Computed values

Si-O bond hydrolysis (Al silicate cluster: Si(OH)3-OAl(OH)2(H2O), acid: H3O⁺, solvent: water), associative attack at 1 molar etchant, with 3 more water molecules included explicitly | ωB97M-V/SMD//B3LYP-D4 (remark: this method missed its lab check; includes the metal's uptake of water; the metal may hold too few waters; forms with a further bridge, which can be much lower, were left out) | electronic energy of the reactant complex relative to the isolated reactants -88.1 kJ mol⁻¹ | electronic energy of the first transition structure (Si–O formation accompanied by 2 H transfers) measured from the reactants at infinite separation -23.7 kJ mol⁻¹ | electronic energy of INT1 (adduct) relative to the isolated reactants -29.6 kJ mol⁻¹ | Eel(TS2, H transfer) − Eel(separated reactants) -11.6 kJ mol⁻¹ | electronic energy of the second reaction intermediate (adduct) measured from the reactants at infinite separation -27.8 kJ mol⁻¹ | ΔE(TS3, Si–O cleavage) relative to isolated reactants -18.5 kJ mol⁻¹
beta-N4Si3, P_Si center, most stable configuration of each charge state | DFT-r2SCAN (remark: not checked against measurements) | E(+/-) - E_VBM 3.32 eV | pressure dependence of the (+1/-1) level above EV, d(ET − EV)/dP 16 meV/GPa | rate of change with pressure of EC − ET for the (+1/-1) level -2 meV/GPa
clean monoclinic ZrO2(-111) surface | r²SCAN ΔSCF on r²SCAN+rVV10 geometries (remark: its lab check passed, but had no case like this; its calibration, in a metal, may not carry over) | Zr 3d5/2 binding energy (interior line, about 4 Å deep, referenced to the vacuum level, calibrated to one measured line) 186.73 eV
amorphous Al2O3 with 7.2×10¹⁴ OH/cm², Mo(CO)6 adsorbed on a full inhibitor layer of HCOOH (bound by HCOOH + OH* → CHO2* + H2O; 4.5 per nm²), simulation cell cross-section 1.11 nm² | rev-vdW-DF2//r²SCAN+rVV10 (remark: not checked against measurements; one patch of a glass that a learned potential made; the slab has a lower form) | ΔE_ads for the molecularly adsorbed state (negative = stable) -0.42 eV
pristine W(100), one impact of a neutral 8 eV He atom, normal incidence, impact parameters 0.81 Å to top-layer W and 1.67 Å to W at depth 1.5 Å, slab at 0 K, depth measured from the topmost host atom, positive inward | r²SCAN molecular dynamics (remark: one trajectory, not a mean) | depth of the projectile at t = 0.7 fs -3.42 Å | depth of the projectile at t = 4 fs -2.77 Å | depth of the projectile at t = 7.3 fs -2.12 Å | depth of the projectile at t = 10.7 fs -1.47 Å | depth of the projectile at t = 14.6 fs -0.94 Å | depth of the projectile at t = 15.3 fs -0.91 Å
the gas-phase dissociative electron attachment e⁻ + AcOEt → CH3C(O)OCH2 + CH3⁻, parent molecule: ethyl acetate | B2GP-PLYP-D3(BJ)//ωB97X-D3(BJ) (remark: not checked against measurements; a structure keeps a stray imaginary mode) | thermochemical threshold at 0 K 3.74 eV
SiCl2F* -> SiClF* + Cl* on PtSi(011) with Si termination, in the b < a < c setting | RPBE//rev-vdW-DF2 | activation barrier relative to the adsorbed reactant 0.63 eV
melt-quenched amorphous InGaZnO4 (quench rate 270 K/ps), O atom (bonded to 3 Ga at 1.88 to 1.91 Å), defect-free, melt-quenched sample 2 | LAK on r²SCAN geometries (remark: such values missed their lab check; a learned potential made the glass) | oxygen-17 quadrupolar coupling C_Q 4.86 MHz